## Ta4SnC2As [P-6m2], (11-20) surface, 6.5 Å film
HSE06 results
remark: doubtful: it includes the strain energy of another functional's geometry
surface energy σ: 2.3 J/m²

## PdNiIn2 [Fm-3m, no. 225], neutral nickel-site vacancy (V_Ni), supercell of 32 atoms
N12 results
mean density of states in a window of roughly ±0.4 eV centred on EF: 0.424 states/eV per atom

## (10-10) Sc4RhPd2Ag surface [R-3m, no. 166], 4.0-Å-thick slab
r2SCAN results
mean density of states in a window of roughly ±0.2 eV centred on EF: 0.747 states/eV per atom

## Zn7S4Se3 [R3, no. 146], neutral sulfur-site vacancy (V_S) (site 2 of 2), supercell of 28 atoms
HSE06 results
theoretical width of the largest electronic gap close to EF: 2.718 eV
theoretical energy gap between occupied and unoccupied states: 2.718 eV